Calculations on ordered Si0.375Ge0.625 (space group Cm) (biaxially strained by +0.5% in the (001) plane) with DFT (r2SCAN) yield an energy relative to the unstrained cell of 0.506 meV/atom and a mean in-plane stress, positive in tension of 0.867 GPa.
Calculations on SrSc2HfO6 (space group R32) (at 12 gigapascals) with DFT (PBE) yield a calculated band gap of 3.07 eV.
Calculations on CePdSn (space group F-43m) with DFT (LDA) (remark: without LO-TO splitting) yield a highest zone-center phonon frequency of 148 cm⁻¹.
With PET-OMAD-S (machine-learned potential), we obtain for ScNbVMo (space group Pm) a shear modulus (Hill average) of 38.00 GPa, a Young's modulus (Hill average) of 104.2 GPa, a Poisson's ratio (Hill average) of 0.371, a longitudinal speed of sound in a polycrystal of 5.069 km/s, a transverse speed of sound in a polycrystal of 2.295 km/s and an elastic Debye temperature of 303.3 K.